[r2SCAN on r2SCAN+rVV10 geometries] amorphous SiO2 of low density, one Ar atom (remark: not checked against measurements; the glass is a bond-switching model): incorporation energy at the lowest-energy site (relative to the isolated gas species, negative if bound, median of 5 supercells) = -0.08 eV
[rev-vdW-DF2 on r2SCAN+rVV10 geometries] carbon-doped oxide (SiCOH) with two CH3 for every three Si (amorphous Si27C18O45H54 model), one He atom (remark: not checked against measurements; the glass is a bond-switching model): incorporation energy at the lowest-energy site (relative to the isolated gas species, negative if bound, median of 5 supercells) = -0.05 eV